Calculated properties

CaRe3(OH)3S4·3H2O (P-3)
functional: r²SCAN+rVV10
mean phonon frequency (Ca): 213 cm-1
mean phonon frequency (Re): 211 cm-1
mean phonon frequency (O): 389 cm-1
mean phonon frequency (H): 1649 cm-1
mean phonon frequency (S): 297 cm-1

CsCl-type LaIn (Pm-3m)
functional: r²SCAN
mean phonon frequency (La): 86 cm-1
mean phonon frequency (In): 84 cm-1